When CaTiO3 (calcium titanium oxide) (R3c) is calculated with WC (remark: doubtful: it includes the strain energy of another functional's geometry), the heat of formation is -3.39 eV atom⁻¹. Experimentally, CaTiO3 (Pnma) has a formation enthalpy of -1658.5 kJ/mol (298 K).
When Ca2N2S (C2/c) is calculated with SevenNet-l3i5 (machine-learned potential), the heat of formation is -1.17 eV atom⁻¹.